Computed values

Calculations on CaLaMg14 (space group P-6m2) with DFT-r2SCAN yield an absorption of a small sphere in water (400 to 700 nm) of 13 μm²/μm³ and an absorption of a small sphere in water (700 to 1350 nm) of 2.0 μm²/μm³.
With DFT-r2SCAN, we obtain for SmRhGe (space group Pnma) an absorption of a small sphere in water (400 to 700 nm) of 15 μm²/μm³ and an absorption of a small sphere in water (700 to 1350 nm) of 6.6 μm²/μm³.
With DFT-r2SCAN, we obtain for Ti3Ir2Zn (space group P4/mmm) an absorption of a small sphere in water (400 to 700 nm) of 13 μm²/μm³ and an absorption of a small sphere in water (700 to 1350 nm) of 5.5 μm²/μm³.
With DFT-r2SCAN, we obtain for Ru2MnSi (space group P4/mmm) an absorption of a small sphere in water (400 to 700 nm) of 9.5 μm²/μm³ and an absorption of a small sphere in water (700 to 1350 nm) of 3.8 μm²/μm³.
With DFT-r2SCAN, we obtain for Sr3Ni4Ga2 (space group C2/m) an absorption of a small sphere in water (400 to 700 nm) of 24 μm²/μm³ and an absorption of a small sphere in water (700 to 1350 nm) of 6.0 μm²/μm³.
With DFT-r2SCAN, we obtain for Ti3CrCo2 (space group Cmmm) an absorption of a small sphere in water (400 to 700 nm) of 9.7 μm²/μm³ and an absorption of a small sphere in water (700 to 1350 nm) of 5.0 μm²/μm³.
With DFT-r2SCAN, we obtain for CoRhCuGe (space group F-43m) an absorption of a small sphere in water (400 to 700 nm) of 22 μm²/μm³ and an absorption of a small sphere in water (700 to 1350 nm) of 5.0 μm²/μm³.
With DFT-r2SCAN, we obtain for Sr4PtN (space group C2/c) an absorption of a small sphere in water (400 to 700 nm) of 26 μm²/μm³ and an absorption of a small sphere in water (700 to 1350 nm) of 14 μm²/μm³.
With DFT-r2SCAN, we obtain for MgAu4Ga (space group Cmmm) an absorption of a small sphere in water (400 to 700 nm) of 19 μm²/μm³ and an absorption of a small sphere in water (700 to 1350 nm) of 2.8 μm²/μm³.
Calculations on ZrPTe (space group P4/nmm) with r²SCAN+rVV10 yield an absorption of a small sphere in water (400 to 700 nm) of 8.6 μm²/μm³ and an absorption of a small sphere in water (700 to 1350 nm) of 8.1 μm²/μm³.
With DFT-r2SCAN, we obtain for MgGaSn4 (space group P21/c) an absorption of a small sphere in water (400 to 700 nm) of 6.0 μm²/μm³ and an absorption of a small sphere in water (700 to 1350 nm) of 1.6 μm²/μm³.
With DFT-r2SCAN, we obtain for Sc5Ir4Zn (space group P4/mmm) an absorption of a small sphere in water (400 to 700 nm) of 22 μm²/μm³ and an absorption of a small sphere in water (700 to 1350 nm) of 3.9 μm²/μm³.
Calculations on CaYIn (space group P6_3/mmc) with DFT-r2SCAN yield an absorption of a small sphere in water (400 to 700 nm) of 21 μm²/μm³ and an absorption of a small sphere in water (700 to 1350 nm) of 4.2 μm²/μm³.
Calculations on Sc3RuRh2Al3 (space group P-62m) with DFT-r2SCAN yield an absorption of a small sphere in water (400 to 700 nm) of 14 μm²/μm³ and an absorption of a small sphere in water (700 to 1350 nm) of 7.3 μm²/μm³.
Calculations on Ti8Mo2Os (space group C2/m) with DFT-r2SCAN yield an absorption of a small sphere in water (400 to 700 nm) of 11 μm²/μm³ and an absorption of a small sphere in water (700 to 1350 nm) of 4.6 μm²/μm³.
Calculations on Nb3AuGa (space group P2_13) with DFT-r2SCAN yield an absorption of a small sphere in water (400 to 700 nm) of 11 μm²/μm³ and an absorption of a small sphere in water (700 to 1350 nm) of 3.5 μm²/μm³.